Simulation summary

Crystal & Space group & Method & Remark & Result \\
\hline
AgCl5FSnTl & P1 & DFT (PBEsol) & - & shear modulus (Hill average) 4.44 GPa; Young's modulus (Hill average) 11.87 GPa; highest zone-centre vibration of the computed cell 463.8 cm⁻¹; energy of mixing from AgTlSnF6 and AgTlSnCl6 in the P312 structure -11.57 meV/atom; Poisson's ratio (Hill average) 0.337; longitudinal speed of sound in a polycrystal 2.052 km/s \\
Br6F3La2Y & C2/m & PET-MAD-S 1.6+D3(BJ) (machine-learned potential) & doubtful: it relaxed to a cell whose proportions differ from the given one's by over 8% & shear modulus (Hill average) 12.37 GPa; Young's modulus (Hill average) 30.96 GPa; highest zone-centre vibration of the computed cell 462.1 cm⁻¹; Poisson's ratio (Hill average) 0.251 \\